DFT results

At the r2SCAN+rVV10 level, tetragonal P42/nmc Hf₀.₅Zr₀.₅O₂ with Ba substituting 6.25% of the cation sites and charge-compensating vacancies on 3.12% of the O sites (epitaxially strained to the (111) plane of the polar phase at +2% biaxial strain, in its own lowest-energy orientation, single Hf₁₅Zr₁₅Ba₂O₆₂ SQS) (remark: the tetragonal cell is distorted, and is tetragonal only on average) shows a Born effective charge Z* of Ba (average) of 2.84 e, a Born effective charge Z* of Hf (average) of 5.23 e, a Born effective charge Z* of Zr (average) of 5.29 e and a Born effective charge Z* of O (average) of -2.64 e.

According to r2SCAN+rVV10, monoclinic (P21/c) HfO2 with Ba on 3.12% of the cation sites and compensating vacancies on 1.56% of the O sites (clamped to the polar phase's (111) plane at +2% biaxial strain, in its own lowest orientation, one quasi-random Hf31BaO63 cell) has a Born effective charge Z* of Ba (average) of 2.90 e, a Born effective charge Z* of Hf (average) of 5.14 e and a Born effective charge Z* of O (average) of -2.58 e.

At the r2SCAN+rVV10 level, tetragonal P42/nmc ZrO₂ with Ba substituting 6.25% of the cation sites and charge-compensating vacancies on 3.12% of the O sites (epitaxially strained to the (111) plane of the polar phase at 0% biaxial strain, in its own lowest-energy orientation, single Zr₃₀Ba₂O₆₂ SQS) (remark: the tetragonal cell is distorted, and is tetragonal only on average) shows a Born effective charge Z* of Ba (average) of 2.79 e, a Born effective charge Z* of Zr (average) of 5.41 e and a Born effective charge Z* of O (average) of -2.71 e.

According to r2SCAN+rVV10, vacancy-compensated Ba-doped Pca2₁ Hf₀.₅Zr₀.₅O₂, Ba on 3.12% of cation sites and vacancies on 1.56% of O sites ((111) film, -2% epitaxial strain, one Zr₁₆Hf₁₅BaO₆₃ SQS supercell) has a Born effective charge Z* of Ba (average) of 2.88 e, a Born effective charge Z* of Hf (average) of 5.24 e, a Born effective charge Z* of Zr (average) of 5.31 e and a Born effective charge Z* of O (average) of -2.64 e.

According to r2SCAN+rVV10, P21/c ZrO₂ with 3.12% of the cations replaced by Ba, charge-balanced by O vacancies at 1.56% site concentration (epitaxially strained to the (001) plane of the polar phase at -1% biaxial strain, in its own lowest-energy orientation, single Zr₃₁BaO₆₃ SQS) has a Born effective charge Z* of Ba (average) of 2.91 e, a Born effective charge Z* of Zr (average) of 5.29 e and a Born effective charge Z* of O (average) of -2.65 e.